DFT results

At the RPBE//rev-vdW-DF2 level, the reaction Mo(CH2CHCH2)Cp(CO)2* → Mo(CH2CHCH2)(CO)2* + (Cp)* on Mo(110) precovered with 1.7 CH2CHCH2 per nm² (1.75 nm² cell) (remark: a lower path may have been missed; only an estimate, as no saddle converged; DFT didn't follow the whole path) shows a transition-state level on the energy profile, with the gas-phase reactant as zero of 0.97 eV.
At the optB88-vdW//r2SCAN+rVV10 level, the reaction [C2H5S]* + HfCp(NMe2)3 → NMe2* + [C2H5S]Hf(C5H5)(NMe2)2 (HfCp(NMe2)3 = (cyclopentadienyl)tris(dimethylamido)hafnium) at a full inhibitor layer of ethanethiol (bound by EtSH + OH* → C2H5S* + H2O; 3.3 per nm²) on amorphous HfO2 film surface with an areal OH density of 6.7/nm² (1.19 nm² cell) (remark: not checked against measurements; one patch of a glass that a learned potential made) shows a reaction energy from the separated reactants to the adsorbed products of -0.74 eV.
According to ωB97M-V/C-PCM//B3LYP-D4 with no outer waters, the aqueous equilibrium [CoF3(H2O)3] + F⁻ ⇌ [CoF4(H2O)2]⁻ + H2O (remark: the same calculation in ωB97M-V/SMD missed its lab check) has a log K for binding at 25 °C of 13.3.
At the rev-vdW-DF2 level, *PH3 → *PH2 + *H on theta-CuAl2(001) (Al-terminated) (remark: this method missed its lab check) shows a forward barrier Ea,fwd, referenced to the adsorbed reactant of 0.58 eV and a transition-state level on the energy profile, with the gas-phase reactant as zero of 0.06 eV.
At the r2SCAN level, a Ga atom (bonded to 4 O at 1.83 to 1.90 Å) (the lower in coupling of 2 such) in amorphous InGaZnO4 of low density (5.53 g/cm³) (defect-free, quenched sample 5) (remark: such values missed their lab check; a learned potential made the glass) shows a ⁷¹Ga quadrupole coupling C_Q (eQV_zz/h) of -15.5 MHz and an electric-field-gradient (EFG) asymmetry η of 0.63.
At the harmonic transition-state theory on RPBE//rev-vdW-DF2 level, the dissociation of adsorbed BCl3 into adsorbed BCl2 and Cl on Co(0001) shows a log10 kf(200 °C) in s⁻¹ of 11.8, a log10 kf(300 °C) in s⁻¹ of 11.9, a log10 kf(400 °C) in s⁻¹ of 12.1, a base-10 logarithm of the per-site reverse rate constant in s⁻¹ at 300 °C and unit coverages of 7.1 and a log10 of the reactive sticking coefficient at 300 °C of -5.0.
At the rev-vdW-DF2//r2SCAN+rVV10 level, Ta(NtBu)(NEt2)3 adsorbed on β-Si3N4(0001) with 6.0 OH and 6.0 NH per nm² (coverage 0.67 per nm², reacted: TaC16H40N4 (with H from the surface, unbound)) (remark: not checked against measurements; the surface is metastable, as it has a lower form; other products may be lower) shows a ΔE_ads, reactive, from the gas phase (exothermic < 0) of -1.31 eV.
At the HSE06//r2SCAN+rVV10 level, the removal of one surface atom as SiF2(g) on Si(100) 2×1 with each dimer OH-capped on one atom and H-capped on the other, the OH-capped atoms all on the same side of the row, and 3.4 F per nm² substituted for OH (1.18 nm² cell) (remark: not checked against measurements; an upper bound) shows a lowest removal energy found among the sites, with any ligands supplied by the surface of 5.12 eV.
According to HSE06, Zn at the In position paired with a H interstitial defect in bixbyite indium sesquioxide (space group Ia-3, cubic) (charge +1, spin 1/2, on the In site with 6 O at a mean 2.19 Å, about C1 symmetry, nucleus: In with 6 O at 2.12 to 2.27 Å, 2.27 Å from the atom with the most spin) has a ¹¹⁵In nuclear quadrupole coupling constant of 190 MHz, an EFG asymmetry (Vxx − Vyy)/Vzz of 0.48, a site spin magnetisation (Voronoi-cell integration) of -0.005 electrons, a local s-channel spin population (PAW-sphere projection) of -0.002 electrons, a site-projected net spin of p character (PAW sphere) of -0.005 electrons and a d contribution to the site's PAW-sphere spin magnetisation of -0.001 electrons.
According to ωB97M-V/C-PCM//B3LYP-D4, the reaction Si(OH)3-OH + HF + H3O⁺ (Si–O cleavage, aq) (3 further explicit waters, etchant at 1 mol/L, its parts already together, associative path) (remark: this method missed its lab check) has a Gibbs energy of activation at 25 °C taken as the largest increase from the reactants or any preceding minimum of 66.6 kJ/mol and a decadic logarithm of the Eyring–Polanyi rate per bond in s⁻¹ at 25 °C with the pre-formed etchant complex at 1 mol dm⁻³ of 1.1.
According to transition-state theory on rev-vdW-DF2//r2SCAN+rVV10, the reaction nPrCOOH → C4H7O2* + H* (by C-H scission; nPrCOOH = butanoic acid) on bare W(110) slab (1.13 nm² cell, gas at 10 Pa) (remark: this method missed its lab check on sticking probabilities; the adsorbed molecule has a nearly broken bond) has an Ea(from adsorbed state, 250 °C) in the Arrhenius rate law of 0.49 eV and a log10 of the surface reaction rate constant relative to the adsorbed state, k in s⁻¹, T = 250 °C of 8.7.
At the ωB97M-V//r2SCAN+rVV10 level, the reaction C-H* + RuO4 → C-(RuO4·H)* at a full inhibitor layer of (dimethylamino)trimethylsilane (bound by SiMe3(NMe2) + H* → SiC3H9* + C2H7N; 0.7 per nm²) on methylated a-SiO2 (SiOCH model) with 2.8 Si-CH3 and 1.4 OH per nm² (1.45 nm² cell) (remark: not checked against measurements; its electronic state is in doubt; one patch of a glass that a learned potential made; the slab may have a lower form) shows a transition-state energy referenced to the reactants at infinite separation of 0.80 eV, an ETS − EIS, with the adsorbed state as initial state (IS) of 1.38 eV and a ΔETS = ETS(with inhibitor) − ETS(without inhibitor), best site on each surface of 0.01 eV.